Simulation summary

## interstitial Cu near the interface of amorphous HfO2 on amorphous InGaZn4O7, 1.7 Å into the amorphous InGaZn4O7 from interface 2, bonded to 4 O at charge +3, bonded to 3 O + 2 Zn at charge +1
TASK results
remark: one site in one model; shallow levels aren't counted; includes a wider rearrangement of the stack; the defect moves or rebonds away from this site; its depth differs with its charge
stable charge state at the a-InGaZn$_4$O$_7$ VBM: 3 e
stable charge state with the Fermi level at the conduction band minimum of a-InGaZn$_4$O$_7$: 1 e

## a-InZnO (In:Zn = 1:5), O atom (bonded to 4 Zn; 2.53 Å from the defect) at an O vacancy (charge +2; the missing O was bonded to 1 In and 2 Zn; nearest metals In at 2.1 Å, Zn at 2.3 Å, Zn at 2.4 Å, Zn at 3.1 Å and Zn at 3.1 Å)
r2SCAN results
remark: such values missed their lab check; a learned potential made the glass
¹⁷O quadrupole coupling C_Q (eQV_zz/h): -1.69 MHz
electric-field-gradient (EFG) asymmetry η: 0.47

## adsorbate-free Ta(110), C atom (in C2H5; bonded to 3 H and C, and to Ta of the surface) of reacted GaEt3 (split into C2H5Ga (on Ta), C2H5 (on Ta), C2H4 (on Ta) and H (on Ta)), areal coverage of 0.81 per square nanometer
PBEsol ΔSCF on r²SCAN+rVV10 geometries results
remark: not checked against measurements; other products may be lower
C 1s core-level shift vs. C bonded to 3 H and C in gaseous TEGa (adsorbate-free surface work function added): -0.25 eV

## cubic AlAs, vacancy–O defect pair (V$_{Al}$–O$_{As}$), charge 0, C3v symmetry, local vibrational mode: the 2nd highest of 5
r2SCAN results
remark: the ground state's spin is unsure; may lie within the host's longitudinal optical band
highest single-atom kinetic energy fraction of the mode among 3 Al neighbors at 1.92 Å from the defect O atom: 0.23
proportion of the vibrational mode's kinetic energy carried by an Al neighbour 1.92 Å away from the O of the defect (2nd greatest share of 3 such neighbours): 0.23
fraction of the mode's kinetic energy on an Al atom 1.92 Å from the defect's O (3rd largest fraction among 3 such atoms): 0.23
fractional contribution of the defect's oxygen atom to the kinetic energy of the mode: 0.18

## amorphous In-Ga-Zn oxide (In:Ga:Zn = 3:1:1), O atom (bonded to 1 In and 2 Ga; 2.70 Å from the defect) at an O vacancy with one H 3.9 Å away (charge -1; as H on metal; the missing O was bonded to 2 In and 1 Zn; the metals nearest to the vacant site are Ga at 1.1 Å, Zn at 1.8 Å, Zn at 2.0 Å, In at 3.3 Å and Zn at 3.4 Å)
r2SCAN results
remark: such values missed their lab check; a learned potential made the glass; it may ionize in a larger cell; metals trap two of the electrons, and in HSE06 such forms are almost never as stable as charge +1
¹⁷O quadrupole coupling C_Q (eQV_zz/h): 5.94 MHz
electric-field-gradient (EFG) asymmetry η: 0.31

## antipolar o-HfO$_2$ (Pbca) containing 12.5% La and 6.25% Si on a cation basis plus compensating V_O on 3.12% of the O sublattice, zero stress, one Hf$_{26}$La$_4$Si$_2$O$_{62}$ special quasirandom structure (SQS)
LDA results
remark: not checked against measurements
relative energy with respect to the ferroelectric Pca2_1 phase: -5.7 meV per formula unit

## zinc-blende CdTe (space group F-43m), Cl on Te's site next to P on Te's site, charge 0, Cs symmetry, local vibrational mode: the 3rd highest of 4, mainly a stretch of Cd-P
HSE06 at r²SCAN's lattice results
harmonic vibrational frequency (64-site supercell, single k-point): 286 cm^-1

## gaseous CH3C(CH3)NCHCH2, partial pressure 10 Pa in 100 Pa of N$_2$
unimolecular rate theory on PBE0-D3(BJ) results
remark: the same calculation in ωB97M-V missed its lab check on main-group rates; faster routes may be missing
lg(k$_{upper}$ / s⁻¹) at 100 °C, one-step unimolecular decomposition, sum over channels: -31.1
lg(k$_{upper}$ / s⁻¹) at 200 °C, one-step unimolecular decomposition, sum over channels: -20.5
lg(k$_{upper}$ / s⁻¹) at 300 °C, one-step unimolecular decomposition, sum over channels: -13.6
lg(k$_{upper}$ / s⁻¹) at 400 °C, one-step unimolecular decomposition, sum over channels: -8.6
lower-limit temperature for total one-step unimolecular decomposition at 0.01 s⁻¹: 605 °C

## an N vacancy near the interface of Si3N4 on the polar faces of Al0.25Ga0.75N, 1.4 Å into the amorphous Si3N4 from interface 2, the N face, (000-1), of Al0.25Ga0.75N against Si3N4, total charge +1, reaction: the N vacancy + H2 → 2 H on its cations
r²SCAN + transition-state theory with a kT/h prefactor results
remark: one path at one site in one model; the bonds that change differ from those named; the reactants have a lower arrangement; not checked against measurements
log10 k$_f$ (k$_f$ in s⁻¹, ZPE-corrected) at 125 °C: 4.5
log10 k$_f$ (k$_f$ in s⁻¹, ZPE-corrected) at 400 °C: 8.2

## the sublimation 1/3 Cu3(C5BrF6N2)3(s) → CuBrC5F6N2(g) (C5BrF6N2 has SMILES FC(F)(F)c1n[n-]c(C(F)(F)F)c1Br), molecular crystal, space group P21/c, 8 formula units per primitive cell, an ordered model of a disordered crystal
r²SCAN+rVV10//rev-vdW-DF2 results
remark: the same calculation in rev-vdW-DF2 missed its lab check on differences between like compounds
static sublimation energy without vibrational contributions: 334.3 kJ mol⁻¹
estimated sublimation enthalpy ΔH$_{sub}$ at 298 K (static ΔE$_{sub}$ − 2RT): 329.3 kJ mol⁻¹

## reaction Rh(EtCp)(cod)* → Rh(cyclo[C(CHCH3)CHCHCHCH])(cod)* + H* on Rh(211), cod: 1,5-cyclooctadiene
optB88-vdW//rev-vdW-DF2 results
remark: this method puts whole depositions too far uphill; an adsorbate's ring lies on the surface, and has nearly left its metal; a bond is so stretched that an adsorbate may be little more than its pieces
ΔE$_r$ (each adsorbed species calculated separately): -1.07 eV

## a-InZnO (In:Zn = 2:1), O atom (bonded to 3 In and 1 Zn; 3.43 Å from the defect) at an O vacancy holding two H (charge +2; as one H on metal and a hydroxyl; the missing O was bonded to 3 In and 1 Zn; nearest metals In at 2.1 Å, In at 2.1 Å, In at 2.6 Å, Zn at 2.9 Å and In at 3.2 Å)
r2SCAN results
remark: not checked against measurements; a learned potential made the glass; without the cell's charged background, about 0.2 eV higher per unit of positive charge; with the core hole its sign may differ
initial-state O 1s binding energy relative to the average for oxygen in the defect-free film: 0.38 eV
O 1s BE shift (initial state only, same atom, defective minus pristine): 0.14 eV

## fivefold site of CrF$_3$(01$\bar{1}$2), reaction Cr* + 3 F* → Cr vacancy + CrF3(g) at a top Cr atom (originally bonded to 5 F), 1.27 nm² slab cell
RPBE//r²SCAN+rVV10 results
remark: not checked against measurements; includes a rearrangement of the surface
desorption energy (E$_{des}$) of the etch product: 3.04 eV

## I loss from adsorbed AlI$_3$ to give AlI$_2$* and I* on the Al/Ni termination of NiAl(110) after preadsorption of 3.2 PF$_3$/nm², slab cell with a surface area of 0.94 nm²
optB88-vdW//rev-vdW-DF2 results
remark: the same calculation in rev-vdW-DF2 missed its lab check on clean surfaces' barriers; the saddle has no imaginary mode on a rigid slab; the layer rearranges into a higher form than its reference, and a lower one may exist; any barrier to entering the layer is left out; an earlier saddle may be higher
transition-state energy relative to the gas-phase reactant: -1.28 eV

## Re_1 on Zn(0001)
r²SCAN+rVV10 results
remark: functionals disagree on its spin
minimum adatom–Zn distance in the ground-state adsorption geometry: 2.33 angstrom
height above the topmost atom of the clean surface at the most stable adsorption site: 1.44 angstrom
Bader charge at the preferred adsorption site: -0.37 e
adatom local spin magnetic moment, magnitude, by Hirshfeld analysis at the energetically most favorable site: 1.81 Bohr magnetons

## amorphous indium gallium zinc oxide (In:Ga:Zn = 2:1:3 in atomic ratio) with interstitial hydrogen, 162-atom cell, configuration 7
r²SCAN + transition-state theory results
remark: a learned potential made the glass; the activation energy is too high, to judge by measurements
base-10 logarithm of the diffusivity prefactor D$_0$ in cm²/s in the +1 charge state, 100–400 °C: -1.8